formula & system & functional & remark & IAO partial charge on N in the ground state [e] \\
\hline
Si3N4/GaN stack with interfaces on the polar GaN faces & N atom (bonded to 4 Ga at 1.92 to 1.97 Å; 3.2 Å from the defect's centre; 6.0 Å into the GaN from the interface at the N face (000-1) of GaN) at an N vacancy (charge +1; 6.0 Å into the GaN from the interface at the N face (000-1) of GaN) in a stack & HSE06 hybrid DFT & one small model of the interface & -0.85 \\
amorphous Al2O3 on amorphous In3GaZn2O8 & added N atom (bonded to 1 O at 1.54 Å, 1 Al at 1.89 Å, 1 Ga at 2.04 Å and 1 In at 2.25 Å; 0.1 Å into the amorphous In3GaZn2O8 from the interface) at an O vacancy with added N (charge +1; 0.1 Å into the amorphous In3GaZn2O8 from the interface) in a stack & HSE06 hybrid DFT & one small model of the interface & -0.59 \\
Si4O5N2 on Si(001) & added N atom (bonded to 3 Si at 1.83 to 1.87 Å; 0.8 Å into the Si from the interface) at a Si dangling bond (backed by three Si, a centre of the Pb family) with N in place of the Si (charge 0; 0.8 Å into the Si from the interface) in a stack & HSE06 hybrid DFT & one small model of the interface & -0.98 \\
(100)-oriented orthorhombic Hf0.5Zr0.5O2 on amorphous SiO2 & added N atom (bonded to 1 O at 1.49 Å, 1 Zr at 2.02 Å and 1 Hf at 2.14 Å; 0.6 Å into the orthorhombic Hf0.5Zr0.5O2 from the interface) at an O vacancy with added N (charge +1; 0.6 Å into the orthorhombic Hf0.5Zr0.5O2 from the interface) in a stack & HSE06 hybrid DFT & one small model of the interface; the alloy is an ordered stand-in; includes a wider rearrangement of the stack & -0.54 \\